Simulation summary

| formula | case | functional | remark | result |
|---|---|---|---|---|
| amorphous GaZnO_x (Ga/Zn = 5/1) | O atom (bonded to 3 Ga; 2.92 Å from the defect) at interstitial H (charge -1; as a hydroxyl; nearest metals Ga at 2.5 Å, Ga at 2.5 Å, Ga at 2.5 Å, Zn at 2.6 Å and Ga at 3.2 Å) | LAK on r2SCAN geometries | such values missed their lab check; a learned potential made the glass; metals trap two of the electrons | electric quadrupole coupling constant C_Q of the O-17 nucleus 4.74 MHz |
| elementary step SiH$_{3}$CH$_{3}$* → CH$_{3}$* + SiH$_{3}$* on the Si-terminated tetragonal MoSi$_{2}$(112) slab bearing 4.0 N(CH$_{3}$)$_{2}$ species per nm² | 1.24 nm² cell | optB88-vdW//rev-vdW-DF2 | the same calculation in rev-vdW-DF2 missed its lab check on clean surfaces' barriers; an adsorbed state may be short-lived; the barrier may be too low, as DFT didn't follow the whole path | transition-state energy relative to the separately adsorbed products 2.12 eV |